With r2SCAN+rVV10, we obtain for C14H22I2N2O4PtS2 (P-1) a C11 of 16.7 GPa, a C12 of 9.6 GPa, a C13 of 12.0 GPa, a C22 of 19.8 GPa, a C23 of 11.2 GPa and a C33 of 18.3 GPa.
With DFT (r2SCAN), we obtain for orthorhombic URe2 a DOS(EF) of 1.18 per eV per atom.
With hybrid DFT (HSE06), we obtain for C15H14F3N3O3 (P-1) a calculated smallest direct band-gap energy Eg,dir of 3.79 eV and a calculated band gap in the presence of spin-orbit coupling of 3.76 eV.
With DFT (r2SCAN), we obtain for GaSn2Ge (I-42d) a plasma energy ħω_p of 4.28 eV, a root-mean-square Fermi velocity of 6.38 ×10⁵ m/s, a resistivity–mean free path product (ρλ) of 19.2 ×10⁻¹⁶ Ω m², a minimum unscreened plasma frequency of 4.17 eV, a max. plasma freq. of 4.51 eV and a ρλ product along the best axis of 18.1 ×10⁻¹⁶ Ω m².
With r2SCAN+U, we obtain for LiMgVF6 (P42nm) a θCW of -0.21 K.
With r2SCAN+SOC, we obtain for MnNbMoO6 (P42nm) an orbital moment of Mn for c-axis magnetisation of -0.005 μ_B, an orbital moment of Nb for c-axis magnetisation of -0.001 μ_B, an orbital moment of Mo for c-axis magnetisation of -0.043 μ_B, an orbital moment of Mn for a-axis magnetisation of -0.003 μ_B, an orbital moment of Nb for a-axis magnetisation of -0.003 μ_B and an orbital moment of Mo for a-axis magnetisation of -0.040 μ_B.
With r2SCAN+U, we obtain for Ca15NiIr4O24 (C2) an electron occupation of the 3d subshell per nickel atom of 8.2, a barycentre of the filled part of the Ni 3d band referenced to the Fermi energy of -4.38 eV, an electron occupation of the 5d subshell per iridium atom of 6.7, a barycentre of the filled part of the Ir 5d band referenced to the Fermi energy of -3.80 eV, an electron occupation of the 2p subshell per oxygen atom of 5.2 and a barycentre of the filled part of the O 2p band referenced to the Fermi energy of -3.71 eV.
Calculations on Rh6Ir2Cu (C2/m) with DFT (r2SCAN) yield a formation energy per atom of 0.01 eV/atom.
With r2SCAN+rVV10, we obtain for Ca3AsP (P21/c) a bulk modulus of 45 GPa.
With DFT (r2SCAN), we obtain for Ba8Ag2Sn (P1) a main component Vzz of the EFG tensor at Sn of -6.24 ×10²¹ V/m² and an asymmetry parameter of the electric field gradient at Sn of 0.13.
Calculations on hexagonal Nd(OH)3 with DFT (r2SCAN) yield an electron density-of-states effective mass of 0.59 mₑ, a 300 K effective density of conduction-band states NC of 1.1e+19 cm^-3, a splitting between the lowest and second-lowest conduction bands of 1.57 eV, an effective hole mass of 1.4 mₑ, a valence band DOS mass of 1.5 mₑ and a valence-band effective DOS at room temperature of 4.6e+19 cm^-3.
Calculations on the 99Ru Mössbauer spectrum of ScRuIrGa (F-43m) with DFT (r2SCAN) yield a Ru Mössbauer shift δ (w.r.t. Ru metal) of -0.55 mm/s and a nuclear quadrupole coupling constant of ruthenium of 0.00 mm/s.